| compound | system | theory | remark | monolayer formation energy per molecule from the uncoated substrate and the vapor (negative values favorable) [eV] | work function of the bare surface [eV] |
|---|---|---|---|---|---|
| bare (111)-oriented platinum surface | ordered monolayer of the amine C8H19N (R-NH2 → RNH2*, R = octyl), coverage 5 molecules nm⁻², 1 per surface cell | BEEF-vdW on rev-vdW-DF2 geometries | not checked against measurements | -0.93 | 5.92 |